Relaxed structures from a DFT study of the Zn vacancy at the Se core of the 30° Shockley partial in ZnSe (F-43m)

They can include metastable forms and reference structures, such as a clean host or a free molecule. Learned potentials proposed many of the starting structures, and made any amorphous part.

The defect in the dipole's cell (Se288Zn287, charge +1, net moment 1 μB), relaxed in r2SCAN:
575
Lattice="21.4935 -19.6491 0.9503 20.2659 19.6491 -1.1305 0 0 16.0278" pbc="T T T"
Se 11.008 9.393 -0.531
Zn 27.232 10.226 -0.533
Se 27.233 12.656 -0.503
Se 15.694 6.117 -0.372
Se 22.659 6.127 -0.351
Zn 24.951 6.962 -0.416
Se 17.985 9.385 -0.378
Se 24.93 9.4 -0.438
Zn 13.333 10.191 -0.434
Zn 20.296 10.202 -0.38
Se 13.356 12.666 -0.435
Se 20.301 12.656 -0.361
Zn 15.685 13.467 -0.366
Zn 22.612 13.478 -0.397
Zn 22.718 3.681 -0.266
Zn 18.003 6.928 -0.343
Se 22.629 15.927 -0.333
Zn 18.072 16.766 -0.276
Se 25.242 -0.425 -0.067
Zn 13.729 0.381 -0.065
Zn 20.599 0.407 -0.079
Zn 27.487 0.462 -0.094
Se 23.114 -3.683 0.099
Zn 18.45 -2.862 0.09
Zn 25.423 -2.883 0.125
Se 11.502 -0.457 0.126
Se 16.159 -3.688 0.154
Se 30.203 -3.623 0.233
Se 13.922 -6.977 0.344
Se 27.864 -6.946 0.255
Zn 30.185 -6.128 0.328
Zn 11.598 -2.869 0.294
Zn 9.31 -6.285 0.5
Se 9.361 -3.876 0.536
Zn 32.555 -2.912 0.572
Se 37.231 -3.715 0.656
Zn 4.668 -2.89 0.728
Se 39.7 -0.421 0.801
Se 4.67 -0.436 0.857
Se 32.774 -0.414 0.853
Zn 37.419 0.42 0.852
Zn 2.436 0.461 0.955
Se 37.588 2.868 1.055
Zn 5.151 3.654 1.208
Zn 33.086 3.794 1.2
Se 33.069 6.21 1.268
Zn 30.743 0.668 1.402
Se 9.904 2.722 1.431
Se 30.756 3.034 1.45
Zn 7.524 6.915 1.424
Se 12.193 6.103 1.545
Zn 28.411 7.023 1.454
Se 28.408 9.447 1.462
Zn 26.083 13.497 1.507
Zn 12.139 3.61 1.598
Se 26.131 6.156 1.585
Zn 14.503 6.915 1.62
Se 14.503 9.387 1.577
Se 21.466 9.396 1.621
Zn 16.821 10.195 1.624
Zn 23.772 10.224 1.573
Se 16.84 12.659 1.638
Se 23.774 12.67 1.592
Se 8.315 -0.509 1.72
Se 16.953 2.857 1.735
Se 23.895 2.856 1.746
Zn 26.158 3.721 1.661
Se 19.187 6.125 1.667
Zn 21.489 6.946 1.652
Zn 19.16 13.479 1.65
Se 19.206 15.936 1.719
Zn 21.528 16.773 1.693
Zn 19.25 3.672 1.752
Se 21.778 -0.419 1.94
Se 28.707 -0.407 1.936
Zn 17.135 0.41 1.933
Zn 24.058 0.413 1.92
Se 14.862 -0.417 1.984
Se 24.26 -16.759 2.108
Zn 19.647 -15.94 2.131
Se 19.624 -3.68 2.104
Zn 14.982 -2.856 2.15
Zn 21.926 -2.87 2.09
Se 19.705 -13.49 2.208
Se 26.673 -13.524 2.24
Zn 22.031 -12.672 2.193
Se 22.044 -10.214 2.215
Zn 24.368 -9.411 2.234
Se 17.383 -6.944 2.233
Se 24.354 -6.946 2.197
Zn 19.69 -6.13 2.185
Zn 26.674 -6.149 2.243
Se 26.636 -3.673 2.151
Zn 28.959 -2.894 2.193
Zn 15.127 -12.643 2.292
Se 15.106 -10.211 2.331
Se 29.019 -10.249 2.329
Zn 17.417 -9.388 2.25
Zn 12.749 -6.138 2.341
Se 12.709 -3.713 2.307
Zn 31.34 -9.433 2.409
Se 31.354 -6.944 2.352
Zn 8.141 -2.888 2.414
Zn 10.461 -9.404 2.482
Se 10.448 -6.978 2.529
Zn 33.69 -6.174 2.515
Se 33.736 -3.692 2.578
Se 5.836 -3.712 2.686
Zn 36.09 -2.897 2.665
Zn 6.12 0.371 2.668
Se 36.244 -0.429 2.844
Zn 40.85 0.426 2.828
Zn 33.998 0.465 2.879
Se 1.368 -0.419 2.962
Zn 36.484 3.721 3.074
Se 6.362 2.797 3.18
Se 34.158 2.892 3.182
Zn 31.912 7.023 3.289
Zn 8.776 3.564 3.353
Se 8.687 6.071 3.431
Se 29.592 6.234 3.444
Zn 29.555 3.826 3.469
Zn 11.004 6.907 3.523
Se 11.01 9.393 3.476
Zn 27.241 10.266 3.472
Se 27.232 12.701 3.503
Se 13.428 2.835 3.635
Se 15.695 6.115 3.633
Zn 24.957 6.978 3.591
Se 17.993 9.391 3.629
Se 24.941 9.419 3.57
Zn 13.334 10.193 3.571
Zn 20.305 10.214 3.627
Se 13.358 12.669 3.573
Se 20.322 12.67 3.645
Zn 15.688 13.469 3.642
Zn 22.636 13.503 3.607
Se 27.334 2.89 3.67
Zn 15.727 3.648 3.713
Zn 22.722 3.688 3.742
Se 22.666 6.135 3.658
Zn 18.004 6.93 3.664
Se 22.69 15.955 3.67
Zn 18.078 16.763 3.734
Se 11.292 -0.467 3.827
Se 20.436 2.857 3.769
Se 18.314 -0.413 3.947
Se 25.241 -0.423 3.943
Zn 13.54 0.371 3.926
Zn 20.598 0.41 3.929
Zn 27.486 0.465 3.915
Se 20.78 -16.772 4.126
Zn 23.116 -15.944 4.116
Se 23.115 -3.683 4.109
Zn 18.442 -2.86 4.098
Zn 25.424 -2.882 4.134
Se 23.179 -13.489 4.194
Zn 18.571 -12.661 4.221
Zn 25.515 -12.688 4.229
Se 18.569 -10.212 4.25
Se 25.534 -10.221 4.242
Zn 20.886 -9.399 4.22
Se 20.86 -6.945 4.193
Zn 16.212 -6.121 4.237
Zn 23.175 -6.142 4.194
Se 16.149 -3.679 4.161
Se 30.205 -3.62 4.241
Se 16.251 -13.487 4.285
Zn 13.945 -9.387 4.34
Zn 27.86 -9.415 4.314
Se 13.912 -6.954 4.339
Se 27.864 -6.936 4.262
Zn 30.187 -6.124 4.337
Zn 11.535 -2.796 4.304
Se 11.63 -10.201 4.466
Zn 9.255 -6.061 4.5
Se 9.207 -3.615 4.507
Zn 32.557 -2.91 4.58
Se 37.235 -3.714 4.664
Zn 4.746 -2.847 4.725
Se 4.96 -0.398 4.763
Se 39.699 -0.425 4.819
Se 32.774 -0.413 4.861
Zn 2.648 0.419 4.909
Zn 37.421 0.42 4.865
Se 37.594 2.868 5.063
Zn 5.158 3.657 5.154
Zn 33.087 3.798 5.207
Se 33.07 6.215 5.274
Zn 30.744 0.671 5.409
Zn 7.519 6.929 5.394
Se 9.923 2.804 5.481
Se 30.758 3.037 5.456
Zn 28.412 7.036 5.458
Se 28.406 9.462 5.464
Zn 26.084 13.516 5.522
Zn 12.227 3.641 5.6
Se 12.194 6.115 5.552
Se 26.132 6.162 5.591
Zn 14.511 6.921 5.621
Se 14.506 9.391 5.583
Se 21.469 9.4 5.629
Zn 16.826 10.2 5.628
Zn 23.774 10.232 5.579
Se 16.849 12.664 5.644
Se 23.777 12.678 5.604
Se 16.944 2.857 5.739
Zn 26.158 3.727 5.668
Se 19.185 6.125 5.675
Zn 21.488 6.949 5.659
Zn 19.171 13.486 5.654
Se 19.23 15.944 5.721
Zn 21.557 16.787 5.688
Zn 10.331 0.348 5.846
Se 23.895 2.859 5.754
Zn 19.244 3.671 5.757
Se 14.816 -0.41 5.943
Se 21.772 -0.418 5.95
Se 28.709 -0.405 5.942
Zn 17.102 0.407 5.918
Zn 24.053 0.414 5.927
Se 24.291 -16.777 6.097
Zn 19.654 -15.943 6.141
Se 19.617 -3.678 6.112
Zn 21.921 -2.87 6.097
Zn 14.957 -2.847 6.149
Se 19.71 -13.492 6.216
Se 26.676 -13.52 6.221
Zn 22.035 -12.672 6.201
Se 22.047 -10.216 6.222
Zn 24.371 -9.413 6.242
Se 17.378 -6.939 6.24
Se 24.357 -6.948 6.205
Zn 19.687 -6.128 6.192
Se 26.638 -3.674 6.159
Zn 28.96 -2.894 6.201
Zn 15.126 -12.632 6.298
Se 15.102 -10.198 6.337
Se 29.02 -10.24 6.328
Zn 17.416 -9.383 6.257
Zn 26.676 -6.15 6.255
Zn 12.736 -6.13 6.338
Se 12.677 -3.702 6.283
Zn 31.343 -9.433 6.415
Se 31.355 -6.944 6.36
Zn 10.448 -9.36 6.463
Se 10.419 -6.926 6.482
Zn 33.691 -6.174 6.522
Se 33.738 -3.692 6.586
Zn 8.14 -2.836 6.616
Se 5.838 -3.694 6.722
Zn 36.093 -2.899 6.672
Zn 40.914 0.418 6.808
Zn 5.995 0.467 6.85
Se 1.454 -0.404 6.917
Se 8.226 -0.418 6.882
Se 36.244 -0.431 6.853
Zn 33.999 0.465 6.886
Zn 36.487 3.72 7.078
Se 6.292 2.894 7.195
Se 34.161 2.891 7.186
Zn 31.909 7.041 7.286
Zn 8.681 3.655 7.393
Se 8.672 6.124 7.422
Se 29.592 6.239 7.447
Zn 29.556 3.83 7.473
Zn 11.008 6.906 7.54
Se 11.011 9.391 7.485
Zn 27.234 10.258 7.481
Se 27.231 12.69 7.513
Se 15.693 6.125 7.643
Zn 24.953 6.973 7.598
Se 17.99 9.392 7.636
Se 24.935 9.414 7.577
Zn 13.335 10.191 7.579
Zn 20.303 10.213 7.634
Se 13.36 12.667 7.58
Zn 15.691 13.469 7.648
Zn 22.63 13.501 7.617
Se 13.448 2.853 7.656
Se 27.335 2.892 7.675
Zn 15.754 3.668 7.726
Zn 22.715 3.684 7.749
Se 22.661 6.131 7.665
Zn 18.005 6.934 7.672
Se 20.317 12.668 7.654
Se 22.674 15.952 7.685
Zn 18.088 16.766 7.733
Se 20.427 2.853 7.775
Se 18.281 -0.411 7.947
Se 25.243 -0.423 7.946
Zn 20.575 0.405 7.932
Zn 27.488 0.467 7.919
Se 11.463 -0.441 7.997
Zn 13.711 0.423 7.966
Se 20.8 -16.777 8.128
Zn 23.138 -15.956 8.109
Se 23.116 -3.684 8.112
Zn 18.427 -2.857 8.101
Zn 25.424 -2.882 8.14
Se 23.19 -13.497 8.195
Zn 18.572 -12.663 8.226
Zn 25.527 -12.7 8.228
Se 25.537 -10.23 8.249
Zn 20.887 -9.401 8.225
Se 20.861 -6.947 8.196
Zn 16.201 -6.117 8.239
Zn 23.175 -6.143 8.199
Se 16.127 -3.673 8.161
Se 30.204 -3.624 8.248
Se 16.252 -13.487 8.286
Se 18.57 -10.215 8.253
Zn 13.935 -9.372 8.345
Zn 27.866 -9.432 8.328
Se 13.894 -6.936 8.344
Se 27.866 -6.947 8.272
Zn 30.186 -6.128 8.345
Zn 11.53 -2.855 8.29
Se 11.618 -10.179 8.451
Zn 9.28 -6.15 8.527
Se 9.26 -3.727 8.585
Zn 32.556 -2.912 8.586
Se 37.243 -3.713 8.669
Zn 4.724 -2.849 8.745
Se 39.727 -0.421 8.801
Se 4.865 -0.398 8.868
Se 32.771 -0.415 8.866
Zn 37.441 0.418 8.86
Zn 9.368 0.328 9.038
Zn 2.583 0.428 8.96
Se 37.601 2.866 9.067
Zn 5.13 3.683 9.206
Zn 33.086 3.797 9.207
Se 33.068 6.213 9.267
Zn 30.741 0.67 9.412
Se 9.809 2.777 9.413
Zn 7.527 6.899 9.439
Se 30.757 3.035 9.459
Zn 28.411 7.027 9.464
Se 28.407 9.452 9.469
Zn 26.08 13.503 9.532
Zn 12.169 3.56 9.611
Se 12.164 6.057 9.562
Se 26.131 6.157 9.596
Zn 14.482 6.891 9.634
Se 14.492 9.367 9.591
Se 21.463 9.394 9.636
Zn 16.812 10.186 9.637
Zn 23.768 10.225 9.588
Se 23.771 12.671 9.612
Zn 26.157 3.722 9.673
Se 19.18 6.121 9.683
Zn 21.484 6.944 9.666
Se 16.839 12.652 9.651
Zn 19.16 13.477 9.661
Se 19.216 15.937 9.731
Zn 21.54 16.777 9.701
Se 16.941 2.852 9.754
Se 23.895 2.855 9.758
Zn 19.243 3.668 9.769
Se 21.773 -0.422 9.943
Se 28.707 -0.407 9.948
Zn 17.113 0.404 9.95
Zn 24.054 0.411 9.928
Se 14.822 -0.415 10.01
Se 24.271 -16.769 10.119
Zn 19.662 -15.947 10.14
Se 19.618 -3.682 10.106
Zn 21.921 -2.873 10.099
Se 19.712 -13.495 10.219
Se 26.671 -13.505 10.249
Zn 22.039 -12.678 10.201
Se 22.047 -10.22 10.227
Zn 24.37 -9.416 10.246
Se 24.356 -6.95 10.21
Se 17.378 -6.943 10.234
Zn 19.687 -6.132 10.193
Se 26.637 -3.675 10.164
Zn 14.956 -2.862 10.166
Zn 28.959 -2.895 10.207
Zn 15.125 -12.637 10.298
Se 29.023 -10.262 10.346
Se 15.102 -10.204 10.329
Zn 17.416 -9.387 10.258
Zn 26.674 -6.15 10.258
Se 12.661 -3.672 10.327
Zn 31.341 -9.441 10.426
Se 31.354 -6.951 10.368
Zn 12.732 -6.11 10.357
Zn 10.457 -9.389 10.478
Se 10.435 -6.96 10.518
Zn 33.69 -6.178 10.528
Se 33.738 -3.695 10.591
Zn 8.133 -2.84 10.604
Se 5.833 -3.709 10.732
Zn 36.091 -2.899 10.673
Se 36.245 -0.43 10.845
Zn 40.883 0.42 10.825
Zn 6.079 0.383 10.888
Zn 33.999 0.466 10.886
Se 8.314 -0.484 11.017
Se 1.412 -0.413 10.951
Zn 36.486 3.72 11.08
Se 6.269 2.838 11.22
Se 34.158 2.893 11.19
Zn 31.913 7.01 11.291
Zn 8.653 3.504 11.437
Zn 29.554 3.82 11.48
Se 8.679 6.023 11.45
Se 29.591 6.228 11.453
Se 11.003 9.366 11.491
Zn 27.234 10.236 11.487
Se 27.224 12.667 11.52
Se 15.676 6.1 11.65
Zn 10.993 6.876 11.552
Zn 24.952 6.965 11.604
Se 17.98 9.379 11.643
Se 24.932 9.404 11.582
Zn 13.325 10.178 11.586
Zn 20.293 10.203 11.641
Se 13.352 12.656 11.586
Zn 22.621 13.492 11.623
Se 13.396 2.81 11.669
Se 27.332 2.886 11.681
Zn 15.714 3.636 11.732
Se 22.66 6.127 11.67
Zn 17.989 6.918 11.678
Se 20.308 12.66 11.66
Zn 15.681 13.462 11.653
Se 22.664 15.945 11.696
Zn 18.069 16.761 11.738
Se 20.434 2.851 11.781
Zn 22.72 3.682 11.754
Se 18.321 -0.42 11.947
Zn 20.605 0.405 11.935
Zn 27.485 0.462 11.926
Se 25.239 -0.426 11.951
Zn 13.598 0.367 11.998
Se 20.787 -16.777 12.141
Zn 23.122 -15.95 12.127
Se 23.113 -3.686 12.117
Zn 18.445 -2.867 12.104
Zn 25.422 -2.884 12.146
Se 23.181 -13.493 12.207
Zn 18.571 -12.663 12.228
Zn 25.513 -12.687 12.247
Zn 20.885 -9.402 12.229
Se 20.858 -6.947 12.2
Zn 16.214 -6.133 12.243
Zn 23.173 -6.146 12.205
Se 16.151 -3.69 12.158
Se 16.25 -13.487 12.29
Se 18.567 -10.215 12.257
Se 25.533 -10.221 12.258
Zn 13.944 -9.395 12.343
Zn 27.861 -9.422 12.329
Se 13.912 -6.961 12.335
Se 27.864 -6.941 12.276
Zn 30.186 -6.126 12.35
Se 30.204 -3.622 12.254
Zn 11.54 -2.918 12.404
Se 11.375 -0.521 12.39
Se 11.631 -10.216 12.453
Zn 9.271 -6.175 12.548
Se 9.238 -3.751 12.61
Zn 32.557 -2.911 12.592
Se 37.228 -3.72 12.675
Zn 4.719 -2.871 12.755
Se 39.692 -0.426 12.806
Se 4.863 -0.416 12.896
Se 32.775 -0.414 12.87
Zn 37.414 0.421 12.865
Zn 2.572 0.426 12.97
Se 37.59 2.868 13.074
Zn 5.126 3.676 13.228
Zn 33.086 3.794 13.217
Se 33.067 6.209 13.283
Zn 30.743 0.667 13.419
Zn 7.517 6.911 13.415
Se 30.756 3.032 13.468
Zn 28.409 7.011 13.471
Se 28.405 9.434 13.477
Zn 26.067 13.456 13.538
Se 9.858 2.764 13.555
Se 12.173 6.075 13.577
Se 26.127 6.15 13.604
Zn 14.491 6.898 13.644
Se 14.494 9.371 13.598
Se 21.457 9.387 13.642
Zn 16.812 10.186 13.643
Zn 23.762 10.208 13.593
Se 23.756 12.652 13.618
Se 16.945 2.848 13.749
Zn 12.199 3.591 13.664
Zn 26.157 3.716 13.681
Se 19.179 6.119 13.686
Zn 21.482 6.938 13.671
Se 16.834 12.651 13.657
Zn 19.154 13.475 13.667
Se 19.198 15.933 13.735
Zn 21.516 16.777 13.704
Se 23.894 2.852 13.767
Zn 19.243 3.667 13.769
Zn 17.157 0.403 13.938
Zn 24.056 0.409 13.939
Se 14.887 -0.435 13.973
Se 21.776 -0.422 13.958
Se 28.707 -0.408 13.954
Se 24.264 -16.773 14.131
Zn 19.65 -15.941 14.149
Se 19.621 -3.682 14.118
Zn 21.924 -2.873 14.107
Se 19.706 -13.491 14.227
Zn 22.032 -12.671 14.212
Se 22.044 -10.215 14.235
Se 17.379 -6.946 14.247
Se 24.354 -6.948 14.219
Zn 19.688 -6.132 14.202
Se 26.636 -3.675 14.171
Zn 15 -2.875 14.168
Zn 28.959 -2.895 14.214
Se 26.665 -13.509 14.252
Zn 15.124 -12.64 14.306
Se 29.019 -10.254 14.34
Se 15.1 -10.207 14.341
Zn 17.415 -9.39 14.267
Zn 24.369 -9.414 14.258
Zn 26.674 -6.151 14.266
Se 12.74 -3.77 14.339
Zn 10.205 0.436 14.309
Zn 31.339 -9.44 14.427
Se 31.353 -6.95 14.372
Zn 12.768 -6.193 14.37
Zn 10.465 -9.444 14.476
Se 10.463 -7.024 14.499
Zn 33.688 -6.178 14.534
Se 33.735 -3.695 14.598
Se 5.797 -3.755 14.747
Zn 8.128 -3.056 14.68
Zn 36.088 -2.899 14.683
Zn 40.843 0.426 14.82
Se 1.362 -0.413 14.941
Se 36.242 -0.43 14.86
Zn 33.996 0.464 14.898
Zn 5.839 0.473 14.963
Zn 36.482 3.72 15.091
Se 6.308 2.867 15.224
Se 34.156 2.891 15.201
Se 8.041 -0.603 15.325
Zn 31.912 7.017 15.309
Se 8.667 6.123 15.445
Zn 29.555 3.82 15.489
Se 29.591 6.228 15.464
Zn 8.745 3.654 15.559
Zn 11.003 6.908 15.564
Se 13.453 2.831 15.684
Se 27.334 2.887 15.69
Zn 15.748 3.657 15.738
Se 20.432 2.853 15.786
Se 18.314 -0.415 15.968
Se 20.776 -16.773 16.147
Zn 23.112 -15.942 16.135
Se 23.18 -13.488 16.213
Zn 18.568 -12.662 16.239
Zn 20.884 -9.4 16.239
Se 20.858 -6.946 16.21
Zn 23.173 -6.142 16.213
Se 16.248 -13.487 16.3
Zn 25.52 -12.697 16.262
Se 18.566 -10.214 16.267
Se 25.534 -10.228 16.267
Zn 27.864 -9.431 16.336
Zn 16.218 -6.13 16.257
Zn 13.945 -9.408 16.364
Se 11.625 -10.208 16.484
